Computed values

[r2SCAN] VN (vanadium nitride) [P-6m2, no. 187], Na solute, chemical potentials bounded by the elemental phases or spontaneous vacancy formation, competing compounds not considered (remark: this method missed its lab check; a structure wasn't relaxed in its final electronic state; this route is in doubt): equilibrium E_a for V-vacancy-assisted diffusion from the ground-state site, V-rich = 6.66 eV, equilibrium activation energy Q for diffusion via V vacancies in the N-rich limit, measured from its lowest-energy site = 3.95 eV